Calculated properties

Within HISS, a Si dangling bond (backed by three C) with added F near the interface of SiO2 on 4H-SiC(1-100) (0.4 Å into the 4H-SiC from interface 2) (remark: one site in one model; a nearby site is lower; a lower state of another sort isn't counted; the site was built around H, so may be tight; a lower structure may be missing; not checked against measurements) is found to have a binding energy with respect to atomic F (positive = exothermic binding), q = 0 → 0 of 6.34 eV. Within r2SCAN+rVV10 on rescaled PBEsol geometries, the (331) surface of nickel disilicide (fluorite structure, unreconstructed, terrace ending in a whole Si-Ni-Si layer, vicinal to (111), third lowest-energy edge termination in PBEsol at midway chemical potentials, whose least coordinated atom is Si with 4 neighbours, with 1 more Si atom per period than the crystal and its terraces would have) (remark: not checked against measurements) is found to have a γ$_{surf}$ (chemical potentials midway between the pure elements' limits) of 1.77 J m⁻². a free-standing (111) film of 5 cation layers cut from polar orthorhombic (Pca21) HfO2 (polar axis c, with 1 × (Cl⁻ added on the positive face and H⁺ added on the negative face) per 45 Å² cell) was studied in one-shot HSE06 on r2SCAN+rVV10 orbitals and geometries (remark: not checked against measurements; sensitive to the arrangement of H), where its Δ(E$_{vac}$ − E$_{VBM}$) relative to the bare film (bulk VBM, mean of the two faces) equals -0.17 eV. one Na atom on free-standing pristine monolayer 1T-PtS2 (where it lands, in a periodic sheet of 48 atoms) was studied in r2SCAN+rVV10 (remark: the spin state depends on the k-mesh), where its E$_{HOMO}$ − E$_{vac}$ (atom side) equals -4.02 eV and its ε$_{LUMO}$ relative to E$_{vac}$ on the atom's side equals -3.70 eV.